DFT results

r²SCAN run on BaBiO₃ [Imma] finished: R at λ = 450 nm = 15 %, R at λ = 550 nm = 10 %, R at λ = 633 nm = 4 %, R at λ = 650 nm = 3 %
r²SCAN run on Sc3NbNi8 [R3m] finished: R at λ = 450 nm = 55 %, R at λ = 550 nm = 62 %, R at λ = 633 nm = 72 %, R at λ = 650 nm = 72 %
r²SCAN run on RuSbSc [P6̄2m] finished: R at λ = 450 nm = 49 %, R at λ = 550 nm = 49 %, R at λ = 633 nm = 46 %, R at λ = 650 nm = 45 %
r2SCAN+rVV10 run on As₃BiY₄ [P6₃/mmc] finished: R at λ = 450 nm = 35 %, R at λ = 550 nm = 37 %, R at λ = 633 nm = 36 %, R at λ = 650 nm = 37 %
r²SCAN run on Ti3MoB4 [Pm] finished: R at λ = 450 nm = 48 %, R at λ = 550 nm = 50 %, R at λ = 633 nm = 52 %, R at λ = 650 nm = 52 %
r²SCAN run on Sr3Ag4Zn2 [C2/m] finished: R at λ = 450 nm = 69 %, R at λ = 550 nm = 66 %, R at λ = 633 nm = 63 %, R at λ = 650 nm = 63 %
r²SCAN run on Li6AuCd5 [Immm] finished: R at λ = 450 nm = 83 %, R at λ = 550 nm = 80 %, R at λ = 633 nm = 81 %, R at λ = 650 nm = 81 %
r²SCAN run on AgAl₄Ba₂In₃ [P4̄m2] finished: R at λ = 450 nm = 59 %, R at λ = 550 nm = 58 %, R at λ = 633 nm = 60 %, R at λ = 650 nm = 59 %
r²SCAN run on HfPdAuZn [F-43m] finished: R at λ = 450 nm = 35 %, R at λ = 550 nm = 34 %, R at λ = 633 nm = 64 %, R at λ = 650 nm = 68 %
r²SCAN run on Ir₄Pt [I4/m] finished: R at λ = 450 nm = 75 %, R at λ = 550 nm = 74 %, R at λ = 633 nm = 75 %, R at λ = 650 nm = 76 %
r²SCAN run on LiMgSn₂Sr [I4̄m2] finished: R at λ = 450 nm = 41 %, R at λ = 550 nm = 52 %, R at λ = 633 nm = 48 %, R at λ = 650 nm = 47 %
r2SCAN+rVV10 run on Ag₃Cl₆Na [Cmmm] finished: R at λ = 450 nm = 12 %, R at λ = 550 nm = 15 %, R at λ = 633 nm = 13 %, R at λ = 650 nm = 11 %
r²SCAN run on Al₄GePd₃Sr₂ [P4̄m2] finished: R at λ = 450 nm = 60 %, R at λ = 550 nm = 69 %, R at λ = 633 nm = 70 %, R at λ = 650 nm = 70 %
r²SCAN run on Au₅Sc₄Sr [P4/mmm] finished: R at λ = 450 nm = 33 %, R at λ = 550 nm = 34 %, R at λ = 633 nm = 48 %, R at λ = 650 nm = 50 %
r²SCAN run on In₇Ir₂La [I4/mmm] finished: R at λ = 450 nm = 48 %, R at λ = 550 nm = 54 %, R at λ = 633 nm = 62 %, R at λ = 650 nm = 62 %
r²SCAN run on TiAu4In [Pmmm] finished: R at λ = 450 nm = 58 %, R at λ = 550 nm = 54 %, R at λ = 633 nm = 57 %, R at λ = 650 nm = 58 %